DFT-HSE06 predicts that Ir on Si's site in alpha-quartz SiO2 (space group P3221) (net spin 2 μB at charge -1 and 1 μB at charge -2) (remark: such values missed their lab check) has an energy released on relaxing charge state -1 from the equilibrium geometry of charge state -2 to its own of 1.10 eV, a Huang–Rhys factor S for relaxation in charge state -1 from the geometry of charge state -2 of 34, a 1D effective phonon energy ħΩ, charge -1, -1/-2 CCD of 25 meV, an energy released on relaxing charge state -2 from the equilibrium geometry of charge state -1 to its own of 1.20 eV, a Huang–Rhys factor S for relaxation in charge state -2 from the geometry of charge state -1 of 35 and a 1D effective phonon energy ħΩ, charge -2, -1/-2 CCD of 27 meV. a collision-limit estimate on PBE0-D3(BJ) gives the gas-phase reaction Si(NMe2)3(OMe) → Si(NMe2)2(OMe) + NMe2 (remark: not checked against measurements) a log10 of the upper-bound first-order rate constant (s⁻¹) in the high-pressure limit at 200 °C of -23.0, a log10 of the upper-bound first-order rate constant (s⁻¹) in the high-pressure limit at 300 °C of -15.4 and a log10 of the upper-bound first-order rate constant (s⁻¹) in the high-pressure limit at 400 °C of -10.1. RPBE ΔSCF on r2SCAN+rVV10 geometries predicts that an In atom (bonded to 3 C, and to O of the surface) of intact adsorbed InMe3 on O-terminated TiN(111) (1 ML of O on the sites of the next N layer, with H on one third of the O atoms) (adsorption density 1.08 nm⁻²) (remark: not checked against measurements; an idealized termination; the hole is probably overscreened in this small cell) has a core-level In 3d5/2 binding-energy shift (relative to In bonded to 3 C in gaseous InMe3, after adding the adsorbate-free surface's work function) of -2.68 eV. HSE06+D3(BJ) gives an O dangling bond (back-bonded to two Al atoms) with added H near the amorphous Al2O3/monolayer MoS2 interface (2.0 angstroms inside the Al2O3 (amorphous) from interface 2) (remark: one site in one model; a lower structure may be missing; a lower state of another sort isn't counted; not checked against measurements) a binding energy (positive if bound) relative to interstitial H 6.5 Å into the amorphous Al2O3 (Fermi level at mid-gap of monolayer MoS2) of 1.53 eV and a binding energy (positive if bound) relative to interstitial H 6.5 Å into the amorphous Al2O3 (Fermi level at the CBM of monolayer MoS2) of 1.53 eV. r2SCAN ΔSCF on r2SCAN+rVV10 geometries predicts that a surface O atom (bonded to 3 Mo, and to Mg of the adsorbate; 0.1 Å above the adsorbate-free surface's top heavy atom; one of 2 alike) beside intact adsorbed MgCp2 on Mo(110), with half a layer of O in threefold hollows (2×1) (coverage 0.89 per nm²) (remark: its lab check passed, but had no case like this; partly dissociated, with a bond stretched by over 18%) has a BE(O 1s) relative to the Fermi edge with single-line experimental calibration of 530.38 eV. r2SCAN+rVV10 predicts that a Br atom (no bond to the surface; accepting 3 H bonds from O) of reacted HBr (split into Br (with no bond to the surface) and H (on O)) on amorphous Al2O3 with a surface OH density of 7.2 nm⁻² (adsorption density 0.90 nm⁻²) (remark: one small patch, and a learned potential made the glass; the surface is metastable, as it has a lower form; other products may be lower) has a shortest HB length rHB (H to acceptor, accepted from O–H) of 2.03 Å and a vertical position with respect to the top non-H surface atom prior to adsorption of -0.3 Å. ωB97M-V//ωB97X-D3(BJ) gives the gas-phase dissociation RhCp(CO)(PMe3)⁺ → RhCp(PMe3) + CO⁺ (remark: not checked against measurements; a ground state's spin is unsure) a reaction energy for dissociation at 0 K of 10.26 eV. HSE06-D3(BJ)//r2SCAN+rVV10 gives the reaction GeH4 → GeH3* + H* on buckled-dimer p(2×2) phase of the clean (100) face of silicon (surface cell area 1.18 nm²) (remark: not checked against measurements) a final-state energy with products adsorbed, relative to reactants at infinite separation of -2.42 eV. ωB97M-V/SMD//B3LYP-D4 with 12 explicit outer waters predicts that the aqueous equilibrium [Co(H2O)6]²⁺ + C6H4O2²⁻ ⇌ [Co(C6H4O2)(H2O)4] + 2 H2O (ligand, in any protonation state: catecholate) (remark: this method missed its lab check; the method's mean absolute error on like measurements is 1.8 log units) has a log K for binding at 25 °C of 16.3 and a standard Gibbs free energy change for the reaction at 25 °C of -93.1 kJ mol⁻¹. r2SCAN with HSE06 band edges gives the Ga_Ti defect in rutile (titanium dioxide) (chemical potentials referenced to the elemental phases) (remark: not checked against measurements) a defect formation energy at mid-gap of 4.62 eV and a defect charge state q (EF at midgap) of -1 e. r2SCAN+rVV10 predicts that zinc blende GaN with Ca on 8.33% of the cation sites and Ta on 4.17% of the cation sites (stress-free, one quasi-random Ga42Ca4Ta2N48 cell) (remark: not checked against measurements) has a unit-cell edge length a of 4.566 Å. r2SCAN+rVV10 gives a C atom (bonded to 3 H and O) of intact adsorbed MeOH on bare InP(110) (coverage 0.68 per nm²) a d_C-H of 1.09 Å, a d_C-O of 1.44 Å and a vertical position with respect to the top non-H surface atom prior to adsorption of 2.3 Å. DD-PBE0 gives amorphous InGaZnO4 (cooled at 270 K/ps) (remark: a learned potential made the glass; larger cells give narrower gaps) a computed band gap with tail states of 3.40 eV. HSE06 on r2SCAN geometries gives ZnO (P63mc) with Br on 6.25% of the O sites (2.6×10²¹ cm⁻³) (periodic array of neutral dopants, at the undoped r2SCAN lattice, no spin-orbit coupling) (remark: this method missed its lab check; the Fermi level is uncertain) an EF − EV of 4.025 eV and an optical band gap widening of 1.750 eV. r2SCAN+rVV10 predicts that pyridine adsorbed on Cu2O(100) with 5.6 bridging OH per 100 Å² (model for the native oxide on copper) (surface cell area 1.43 nm²) has a shortest adsorbate–surface N–H distance (N of the adsorbate, H of the surface) of 1.78 Å and a net molecular charge in the adsorbed state (Bader partitioning) of 0.03 e. HSE06 on r2SCAN+rVV10 geometries predicts that wurtzite AlN with La on 33.3% of the cation sites ((0001) film at +3% biaxial strain, one quasi-random Al32La16N48 cell) (remark: this method missed its lab check) has a computed VBM–CBM gap (counting any defect levels) of 2.83 eV.